DFT results

Task: estimate the r2SCAN meta-GGA result for the (100) surface of AlN (F-43m) (19.7 Å slab, with a stepped cut in a cell of 6.18 × 6.18 Å) (remark: may depend on the slab's thickness; may be a surface state).
Answer: ionisation potential (vacuum level minus highest occupied level) 5.06 eV